When C16H18O2 (Fdd2) is calculated with r²SCAN+rVV10, the bulk over shear modulus is 2.48, the longitudinal sound speed is 3.68 km/s, the transverse sound speed is 1.88 km/s, the mean sound speed is 2.11 km/s, the Debye temperature is 304 K and the minimum lattice thermal conductivity is 0.97 W/(m K).